Simulation summary

Calculations on the reaction [CH3O3S]* + MoCl5 → Cl* + [CH3O3S]MoCl4 at a full inhibitor layer of methanesulfonic acid (bound by MeSO3H + OH* → CH3SO3* + H2O; 3.4 per nm²) on amorphous SiO2 with 4.1 OH per nm² (1.45 nm² cell, gas at 10 Pa) with transition-state theory on rev-vdW-DF2//r2SCAN+rVV10 (remark: not checked against measurements; a structure isn't fully relaxed; from a constrained structure, not a true saddle; one patch of a glass that a learned potential made; the slab has a lower form; with estimated vibrations) yield a log10 of the net rate per site in s⁻¹, ignoring competing reactions (250 °C) of -6.3, a log10 of the net rate per site in s⁻¹, ignoring competing reactions (400 °C) of -5.1 and a log10 of the net rate per site in s⁻¹, ignoring competing reactions (550 °C) of -4.2.